Computed values

trigonal TlAcI [P-3m1] by r2SCAN+rVV10 → energy separation between the two highest valence bands 0.33 eV
KCuHfSeS2 [Cmcm] by r²SCAN → energy separation between the two highest valence bands 0.31 eV
monoclinic NaTlRaO3 [C2/c] by r²SCAN → energy separation between the two highest valence bands 0.17 eV
monoclinic silver pyrosilicate [P21] by r²SCAN → energy separation between the two highest valence bands 0.00 eV
monoclinic Na2YScTe4 [P2/m] by r2SCAN+rVV10 → energy separation between the two highest valence bands 0.00 eV
triclinic C9H12N2O7S [P-1] by r2SCAN+rVV10 → energy separation between the two highest valence bands 0.15 eV
HfF4 [P42/m] by r²SCAN → energy separation between the two highest valence bands 0.00 eV
C16H28Cl2N4PdS2 [P-1] by r2SCAN+rVV10 → energy separation between the two highest valence bands 0.00 eV
monoclinic Ga2Te2IBr [Cm] by r2SCAN+rVV10 → energy separation between the two highest valence bands 0.03 eV
monoclinic FrHBr2 [C2/c] by r2SCAN+rVV10 → energy separation between the two highest valence bands 0.00 eV
monoclinic C15H9ClO [P21] by r2SCAN+rVV10 → energy separation between the two highest valence bands 0.00 eV
Pm2Hf2O7 [Fd-3m] by r²SCAN → energy separation between the two highest valence bands 0.00 eV